Calculated properties

[SevenNet-0 (machine-learned potential)] Mg5HgSe4Te2 [P3m1]: shear modulus (Hill average) = 13.78 GPa, Young's modulus (Hill average) = 37.14 GPa, elastic constant C11 = 59.84 GPa, elastic constant C12 = 32.94 GPa, elastic constant C13 = 29.01 GPa, elastic constant C33 = 65.14 GPa
[GGA-PBEsol] scheelite-type BiAsO4: shear modulus (Hill average) = 46.63 GPa, Young's modulus (Hill average) = 125.9 GPa, elastic constant C11 = 212.9 GPa, elastic constant C12 = 136.2 GPa, elastic constant C13 = 98.07 GPa
[PET-MAD-S 1.6 (machine-learned potential)] HfTi2Zn intermetallic [P4/mmm] (remark: doubtful: it relaxed to a cell whose proportions differ from the given one's by over 8%): shear modulus (Hill average) = 39.34 GPa, Young's modulus (Hill average) = 104.2 GPa, Poisson's ratio (Hill average) = 0.324, longitudinal speed of sound in a polycrystal = 4.363 km/s, transverse speed of sound in a polycrystal = 2.227 km/s, elastic Debye temperature = 284.7 K
[PET-MAD-S 1.6+D3(BJ) (machine-learned potential)] Rb2TaSCl5 [I4mm]: shear modulus (Hill average) = 8.70 GPa, Young's modulus (Hill average) = 22.50 GPa, elastic constant C11 = 34.02 GPa, elastic constant C12 = 7.92 GPa, elastic constant C13 = 13.36 GPa, elastic constant C33 = 26.02 GPa
[PET-OMat-S (machine-learned potential)] ordered VNi2Al0.5Ga2.5 [I4/mmm]: shear modulus (Hill average) = 55.83 GPa, Young's modulus (Hill average) = 148.8 GPa, highest zone-centre vibration of the computed cell = 318.2 cm⁻¹, energy of mixing from VNi2Al3 and VNi2Ga3 in the P4/mmm structure = -17.03 meV/atom, Poisson's ratio (Hill average) = 0.333, longitudinal speed of sound in a polycrystal = 5.398 km/s
[GGA-PBEsol] potassium thallium indium chloride (K2Tl3InCl6) [C2]: shear modulus (Hill average) = 7.71 GPa, Young's modulus (Hill average) = 20.66 GPa, Poisson's ratio (Hill average) = 0.340, longitudinal speed of sound in a polycrystal = 2.654 km/s, transverse speed of sound in a polycrystal = 1.306 km/s
[MACE-MPA-0 (machine-learned potential)] HfVW intermetallic [P4/nmm]: shear modulus (Hill average) = 40.39 GPa, Young's modulus (Hill average) = 111.8 GPa, elastic constant C11 = 254.5 GPa, elastic constant C12 = 94.60 GPa, elastic constant C13 = 120.6 GPa, elastic constant C33 = 274.3 GPa
[PET-OMAD-S (machine-learned potential)] Ge3SnO8 [Pmmm]: shear modulus (Hill average) = 99.40 GPa, Young's modulus (Hill average) = 257.9 GPa, Poisson's ratio (Hill average) = 0.297, longitudinal speed of sound in a polycrystal = 7.369 km/s, transverse speed of sound in a polycrystal = 3.959 km/s, elastic Debye temperature = 608.1 K
[MACE-MPA-0 (machine-learned potential)] LiYAuTl intermetallic [F-43m]: shear modulus (Hill average) = 29.51 GPa, Young's modulus (Hill average) = 77.63 GPa, elastic constant C11 = 92.20 GPa, elastic constant C12 = 58.91 GPa, elastic constant C44 = 43.29 GPa, Poisson's ratio (Hill average) = 0.315
[PET-MAD-S 1.6 (machine-learned potential)] YHfZr2 intermetallic [Cmmm]: shear modulus (Hill average) = 27.60 GPa, Young's modulus (Hill average) = 72.28 GPa, Poisson's ratio (Hill average) = 0.310, longitudinal speed of sound in a polycrystal = 3.642 km/s, transverse speed of sound in a polycrystal = 1.912 km/s, elastic Debye temperature = 218.5 K
[GGA-PBEsol] In3P2Sb [Imm2]: shear modulus (Hill average) = 27.45 GPa, Young's modulus (Hill average) = 70.95 GPa, Poisson's ratio (Hill average) = 0.292, Vickers hardness (empirical estimate) = 4.145 GPa, longitudinal speed of sound in a polycrystal = 4.244 km/s, transverse speed of sound in a polycrystal = 2.300 km/s
[PET-OMat-S+D3(BJ) (machine-learned potential)] ordered In0.5Ga0.25Al0.25Sb0.5P0.5 [P1]: shear modulus (Hill average) = 30.01 GPa, Young's modulus (Hill average) = 76.85 GPa, highest zone-centre vibration of the computed cell = 421.1 cm⁻¹, energy of mixing from In2GaAlP4 and In2GaAlSb4 in the I-4 structure = 21.76 meV/atom, Poisson's ratio (Hill average) = 0.281, Vickers hardness (empirical estimate) = 4.531 GPa
[GGA-PBEsol] CsVOBr4 [C2]: shear modulus (Hill average) = 4.08 GPa, Young's modulus (Hill average) = 10.53 GPa, highest zone-centre vibration of the computed cell = 1046 cm⁻¹, Poisson's ratio (Hill average) = 0.290, longitudinal speed of sound in a polycrystal = 1.853 km/s, transverse speed of sound in a polycrystal = 1.007 km/s
[PET-OMAD-S (machine-learned potential)] hafnium zirconium gallium nitride (Hf2Zr4Ga3N3) [P1]: shear modulus (Hill average) = 81.24 GPa, Young's modulus (Hill average) = 204.5 GPa, highest zone-centre vibration of the computed cell = 538.6 cm⁻¹, energy of mixing from Hf2GaN and Zr2GaN in the R3m structure = -2.968 meV/atom, Poisson's ratio (Hill average) = 0.259, longitudinal speed of sound in a polycrystal = 5.373 km/s
[MACE-MPA-0 (machine-learned potential)] BaBe2As2 [I4/mmm]: shear modulus (Hill average) = 32.69 GPa, Young's modulus (Hill average) = 84.96 GPa, elastic constant C11 = 135.0 GPa, elastic constant C12 = 25.30 GPa, elastic constant C13 = 52.91 GPa, elastic constant C33 = 103.9 GPa
[SevenNet-0 (machine-learned potential)] Cu2NiSiSe4 [Fmm2]: shear modulus (Hill average) = 17.64 GPa, Young's modulus (Hill average) = 48.22 GPa, highest zone-centre vibration of the computed cell = 347.9 cm⁻¹, Poisson's ratio (Hill average) = 0.367, longitudinal speed of sound in a polycrystal = 3.974 km/s, transverse speed of sound in a polycrystal = 1.822 km/s
[GGA-PBEsol] MgZnHg4Se4Te2 [Cm]: shear modulus (Hill average) = 14.92 GPa, Young's modulus (Hill average) = 40.57 GPa, highest zone-centre vibration of the computed cell = 258.2 cm⁻¹, energy of mixing from MgZn5Se4Te2 and MgHg5Se4Te2 in the P31m structure = -1.405 meV/atom, Poisson's ratio (Hill average) = 0.359, longitudinal speed of sound in a polycrystal = 3.121 km/s
[MACE-MPA-0 (machine-learned potential)] lanthanum aluminum tantalum oxide (LaAlTa2O8) [Imm2]: shear modulus (Hill average) = 47.99 GPa, Young's modulus (Hill average) = 129.8 GPa, Poisson's ratio (Hill average) = 0.352, longitudinal speed of sound in a polycrystal = 5.577 km/s, transverse speed of sound in a polycrystal = 2.665 km/s, elastic Debye temperature = 375.4 K
[PET-OMat-S (machine-learned potential)] KHf2N3 [P-3m1]: shear modulus (Hill average) = 77.19 GPa, Young's modulus (Hill average) = 193.7 GPa, elastic constant C11 = 319.6 GPa, elastic constant C12 = 106.5 GPa, elastic constant C13 = 35.86 GPa, elastic constant C33 = 225.1 GPa
[PET-OMat-S (machine-learned potential)] InGa2NSb2 [Cm]: shear modulus (Hill average) = 26.52 GPa, Young's modulus (Hill average) = 68.49 GPa, Poisson's ratio (Hill average) = 0.291, longitudinal speed of sound in a polycrystal = 3.916 km/s, transverse speed of sound in a polycrystal = 2.125 km/s, elastic Debye temperature = 244.3 K
[EAM (force field)] Ti4WCo3 intermetallic [P4/mmm]: shear modulus (Hill average) = 50.19 GPa, Young's modulus (Hill average) = 135.1 GPa, elastic constant C11 = 176.3 GPa, elastic constant C12 = 130.5 GPa, elastic constant C13 = 133.8 GPa, elastic constant C33 = 167.9 GPa
[PET-MAD-S 1.6 (machine-learned potential)] ordered HgS0.5Se0.25Te0.25 [R3m]: shear modulus (Hill average) = 13.14 GPa, Young's modulus (Hill average) = 35.98 GPa, elastic constant C11 = 68.62 GPa, elastic constant C12 = 36.19 GPa, elastic constant C13 = 31.76 GPa, elastic constant C33 = 76.67 GPa
[SevenNet-l3i5 (machine-learned potential)] niobium vanadium nitride (NbVN) [P4/nmm]: shear modulus (Hill average) = 120.7 GPa, Young's modulus (Hill average) = 305.7 GPa, elastic constant C11 = 346.1 GPa, elastic constant C12 = 176.2 GPa, elastic constant C13 = 119.5 GPa, elastic constant C33 = 442.5 GPa
[PET-OMat-S (machine-learned potential)] Ba3Pt3Al2ZnIn3 [Cm]: shear modulus (Hill average) = 19.14 GPa, Young's modulus (Hill average) = 50.70 GPa, highest zone-centre vibration of the computed cell = 286.5 cm⁻¹, energy of mixing from BaPtZnIn and BaPtAlIn in the R3m structure = -0.310 meV/atom, Poisson's ratio (Hill average) = 0.325, longitudinal speed of sound in a polycrystal = 3.156 km/s